Calculated properties

| Crystal | Space group | Method | Result |
|---|---|---|---|
| MgIn2SnO6 | R3 | DFT-r2SCAN | gravimetric heat capacity at constant volume (298 K) 0.410 J g⁻¹ K⁻¹ |
| La2Ti2O7 (lanthanum dititanate) | C2/m | DFT-r2SCAN | avg. on-site spring constant k of La 191 N/m; avg. on-site spring constant k of Ti 544 N/m; avg. on-site spring constant k of O 189 N/m |
| Ca4TiN4 | P-1 | DFT-r2SCAN | electron Fröhlich coupling constant 1.27; stabilisation energy of the electron polaron 83 meV; polaron mass for electrons 0.72 m_0; Fröhlich coupling constant α for holes 2.38; E_bind of the hole polaron 159 meV; polaron effective mass m_p* (holes) 3.3 m_0 |
| Ca2ZnP2 | Cmc21 | DFT-r2SCAN | vib. free energy (50 K) 36 meV/atom; vib. free energy (100 K) 34 meV/atom; vib. free energy (200 K) 18 meV/atom; vib. free energy (298 K) -7 meV/atom; vib. free energy (600 K) -128 meV/atom; vib. free energy (1000 K) -348 meV/atom |